Calculated properties

We ran DFT-HSE06 on Al2In2PAsSb2 [Cm] (-1.5% strain applied along the [100] axis) and found that its cell volume per atom is 27.7 Å³ per atom.
We ran vdW-DF-cx on KAgF2 [P63/mmc] (-1.5% (11-20) biaxial strain) and found that its cell volume per atom is 16.5 Å³ per atom.
When Sc2ZrAg3 [P4/mmm] is calculated with MACE-MPA-0 (machine-learned potential), the cell volume per atom is 20.5 Å³ per atom.
We ran DFT-HSE06 on Fe2Pd4CuPt [Cmmm] and found that its cell volume per atom is 14.2 Å³ per atom.